At the RPBE//r2SCAN+rVV10 level, the reaction Zr(NMe2)3* + F* → Zr vacancy + ZrF(NMe2)3(g) at a top Zr atom (originally bonded to 6 F; already out on the surface, 6.4 Å from its lattice site) on ZrO$_{2}$($\bar{1}$11) (monoclinic, fluorinated surface, 18.0 F/nm²) (rebuilt surface structure, A$_{cell}$ = 1.33 nm²) (remark: not checked against measurements; the last uptake includes an O atom's return to its site; the surface has many rebuilt forms, and lower ones may exist; the surface is metastable, as it has a lower form) shows an E$_{des}$(etch product) of 0.66 eV.